Simulation summary

r2SCAN meta-GGA gives CuPt2Rh2 [C2/m, No. 12] a CIE L* of 90, a CIELAB red-green coordinate a* of 0.00, a b* (CIELAB color) of 3 and a C* value in CIELAB color space of 3.

r2SCAN meta-GGA gives AlCuPtSc [F-43m, No. 216] a CIE L* of 75, a CIELAB red-green coordinate a* of 12, a b* (CIELAB color) of 17 and a C* value in CIELAB color space of 21.

r2SCAN meta-GGA gives ordered Mg2In2.5Al0.5 [P4/m, No. 83] a CIE L* of 95, a CIELAB red-green coordinate a* of -1, a b* (CIELAB color) of 0.00 and a C* value in CIELAB color space of 1.

r2SCAN meta-GGA gives AuAgMg3 [Pm-3m, No. 221] a CIE L* of 95, a CIELAB red-green coordinate a* of -3, a b* (CIELAB color) of 6 and a C* value in CIELAB color space of 6.

r2SCAN meta-GGA predicts that Ta4MoCr [P4/mmm] has a CIE L* of 78, a CIELAB red-green coordinate a* of 2, a b* (CIELAB color) of -2 and a C* value in CIELAB color space of 3.

r2SCAN meta-GGA predicts that Ga2ZnRuSc4 [R-3m, No. 166] has a CIE L* of 75, a CIELAB red-green coordinate a* of -3, a b* (CIELAB color) of 2 and a C* value in CIELAB color space of 3.

r2SCAN meta-GGA gives Hf4BN2 [Cmcm, No. 63] a CIE L* of 75, a CIELAB red-green coordinate a* of 3, a b* (CIELAB color) of 8 and a C* value in CIELAB color space of 8.

r2SCAN meta-GGA predicts that Ni5Si3 [P6_3/mcm, No. 193] has a CIE L* of 76, a CIELAB red-green coordinate a* of -1, a b* (CIELAB color) of 5 and a C* value in CIELAB color space of 5.

r2SCAN meta-GGA gives LaMn2Ni3 [P6/mmm] a CIE L* of 79, a CIELAB red-green coordinate a* of 2, a b* (CIELAB color) of 3 and a C* value in CIELAB color space of 4.

r2SCAN meta-GGA predicts that Nb3V8Al [P3m1] has a CIE L* of 82, a CIELAB red-green coordinate a* of 0.00, a b* (CIELAB color) of 1 and a C* value in CIELAB color space of 1.

r2SCAN meta-GGA predicts that NiRh2Se4 [C2/m] has a CIE L* of 76, a CIELAB red-green coordinate a* of -1, a b* (CIELAB color) of 4 and a C* value in CIELAB color space of 4.

r2SCAN meta-GGA predicts that SnGa4Au3Ba2 [P-4m2, No. 115] has a CIE L* of 80, a CIELAB red-green coordinate a* of 1, a b* (CIELAB color) of 6 and a C* value in CIELAB color space of 6.

r2SCAN meta-GGA gives Y2Ni2Cu3 [C2/m] a CIE L* of 81, a CIELAB red-green coordinate a* of 0.00, a b* (CIELAB color) of 3 and a C* value in CIELAB color space of 3.

r2SCAN meta-GGA predicts that Cu3Pd2Ba [P6/mmm, No. 191] has a CIE L* of 76, a CIELAB red-green coordinate a* of 2, a b* (CIELAB color) of 0.00 and a C* value in CIELAB color space of 2.

r2SCAN meta-GGA predicts that PtIr2Ge4 [C2/m, No. 12] has a CIE L* of 75, a CIELAB red-green coordinate a* of -2, a b* (CIELAB color) of 4 and a C* value in CIELAB color space of 4.

r2SCAN meta-GGA predicts that AlVNb2B8 [P6/mmm, No. 191] has a CIE L* of 77, a CIELAB red-green coordinate a* of -1, a b* (CIELAB color) of 4 and a C* value in CIELAB color space of 4.

r2SCAN meta-GGA gives LaPt3Sn [P4mm] a CIE L* of 79, a CIELAB red-green coordinate a* of 2, a b* (CIELAB color) of 6 and a C* value in CIELAB color space of 6.

r2SCAN meta-GGA gives Ru4MoHf5 [P4/mmm, No. 123] a CIE L* of 77, a CIELAB red-green coordinate a* of 2, a b* (CIELAB color) of 4 and a C* value in CIELAB color space of 5.

r2SCAN meta-GGA gives Sn2AuPt [Pmmn, No. 59] a CIE L* of 82, a CIELAB red-green coordinate a* of 1, a b* (CIELAB color) of 4 and a C* value in CIELAB color space of 4.

r2SCAN meta-GGA predicts that HfCoIn5 [P4/mmm] has a CIE L* of 79, a CIELAB red-green coordinate a* of -4, a b* (CIELAB color) of -2 and a C* value in CIELAB color space of 4.

r2SCAN meta-GGA gives Al4CuPd3Sr2 [P-4m2, No. 115] a CIE L* of 89, a CIELAB red-green coordinate a* of -4, a b* (CIELAB color) of 7 and a C* value in CIELAB color space of 9.

r2SCAN meta-GGA gives GaAu2Cu2 [Cmc2_1, No. 36] a CIE L* of 84, a CIELAB red-green coordinate a* of 0.00, a b* (CIELAB color) of 4 and a C* value in CIELAB color space of 4.

r2SCAN meta-GGA gives Ru2YAs2 [I4/mmm, No. 139] a CIE L* of 72, a CIELAB red-green coordinate a* of 5, a b* (CIELAB color) of -1 and a C* value in CIELAB color space of 5.

r2SCAN meta-GGA predicts that Sn3Rh9Y3P2 [P-62m, No. 189] has a CIE L* of 76, a CIELAB red-green coordinate a* of 2, a b* (CIELAB color) of 3 and a C* value in CIELAB color space of 4.